DFT results

crystal & space group & method & density of states within about 0.4 eV of the Fermi energy [states/eV per atom] \\
\hline
TiNi6Al & P4/mmm & DFT-PBEsol & 0.789 \\